Computed values

Formula; Case; Method; Remark; Mean energy of the second-lowest majority-spin W d level in the conduction band above the valence band edge [eV]; Bottom of the second-lowest W d level in the conduction band in the majority-spin channel, referenced to the valence band maximum [eV]; top of the second-lowest majority-spin W d level in the conduction band above the valence band edge [eV]; Filling of the second-lowest majority-spin W d level in the conduction band [%]; Percentage of the second-lowest majority-spin W d level in the conduction band residing on the W atom [%]
R3m-structured InGaZnO4 with 4.9×10²⁰ W atoms per cubic centimeter in place of 4% of its In atoms; crystal with Ga and Zn in separate layers, periodic array of neutral dopants, at the undoped r2SCAN lattice, site symmetry 3m, no spin-orbit coupling; LAK on r²SCAN geometries; "not checked against measurements; dopant states pin the Fermi level, so the carrier count is an estimate"; 2.56; 2.55; 2.57; 70; 75
substitutionally W-doped MgZnO2 (Pmc21, 6.25% of Zn sites, 1.3×10²¹ cm⁻³); ordered alloy, periodic array of neutral dopants, at the undoped r2SCAN lattice, site symmetry 1, no spin-orbit coupling; LAK on r²SCAN geometries; "not checked against measurements; another form is close in energy, and other methods may prefer it"; 4.87; 4.75; 5.13; 0.0; 51